DFT results

Within PW91, a sheet of cadmium magnesium chloride (CdMgCl4) is found to have an EA of 3.8 eV. Within PBE, a sheet of InSbTe3 (+1.5% biaxial strain in its plane) (remark: doubtful) is found to have an EA of 4.6 eV. Within PBEsol, a sheet of hafnium selenide (HfSe2) is found to have an EA of 5.0 eV. Within r2SCAN, a sheet of WSeTe (+3% biaxial strain in its plane) (remark: doubtful) is found to have an EA of 3.8 eV. Within PBE0@PBE, a sheet of In2SeS (uniaxially strained in-plane by +1%, normal to a shortest lattice vector) is found to have an EA of 3.8 eV. Within rev-vdW-DF2, a sheet of tungsten selenide (WSe2) is found to have an EA of 3.6 eV. Within HSE06@PBE, a sheet of SnSSe (remark: doubtful) is found to have an EA of 4.9 eV. A sheet of Bi2SeTe2 was studied in PBE, where its EA equals 4.6 eV. A sheet of As was studied in rev-vdW-DF2, where its EA equals 4.0 eV. Within PBE, a sheet of Sn2SSe (-1.2% uniaxial strain along a shortest lattice vector) (remark: doubtful) is found to have an EA of 3.4 eV. A sheet of LiSbSeTe was studied in PBEsol, where its EA equals 4.3 eV. Within PBE0@PBE, a sheet of tungsten molybdenum selenide (WMoSe4) is found to have an EA of 3.1 eV. Within WC, a sheet of tungsten sulfide (WS2) (-1% in-plane biaxial strain) is found to have an EA of 3.7 eV. A sheet of ZrSSe (on the lattice of PtSSe) was studied in PBE (remark: doubtful), where its EA equals 5.3 eV. Within LDA, a sheet of SnGeBi4S8 is found to have an EA of 5.4 eV. A sheet of WSSe (uniaxial strain εxx = +1%, x ∥ shortest lattice vector) was studied in WC, where its EA equals 3.8 eV. Within PBEsol, a sheet of aluminum nitride (AlN) (uniaxial strain εxx = +1.6%, x ∥ shortest lattice vector) is found to have an EA of 2.5 eV. A sheet of MoO3 was studied in PBE, where its EA equals 6.6 eV. A sheet of bismuth chloride (BiCl3) was studied in LDA, where its EA equals 4.5 eV. Within PBE, a sheet of tin oxide (SnO) is found to have an EA of 2.9 eV. Within PBE, a sheet of Y2Te2S is found to have an EA of 5.0 eV. Within PBE, a sheet of bismuth telluride (Bi2Te3) is found to have an EA of 4.1 eV. Within r²SCAN+rVV10, a sheet of lithium aluminum bromide (LiAlBr4) is found to have an EA of 3.4 eV. A sheet of HfZrN2Br2 (uniaxially strained in-plane by +1.5%, normal to a shortest lattice vector) was studied in r2SCAN, where its EA equals 4.4 eV. Within HSE06, a sheet of TlGaSSe (remark: doubtful) is found to have an EA of 4.6 eV. Within WC, a sheet of indium gallium selenide (InGaSe2) (+4.8% in-plane biaxial strain) is found to have an EA of 4.9 eV. Within LAK, a sheet of PbSe is found to have an EA of 2.6 eV. Within TPSS, a sheet of BiSbSe3 (remark: doubtful) is found to have an EA of 5.1 eV. A sheet of Sb3GaSe4Te2 (+6% biaxial strain in its plane) was studied in PBE (remark: doubtful), where its EA equals 4.6 eV. Within LAK, a sheet of GeSb2Se2Te2 (uniaxial strain εxx = +1.5%, x ∥ shortest lattice vector) (remark: doubtful) is found to have an EA of 5.0 eV. Within PBEsol, a sheet of indium selenide (InSe) is found to have an EA of 4.6 eV. A sheet of As2Se3 was studied in LDA, where its EA equals 4.1 eV.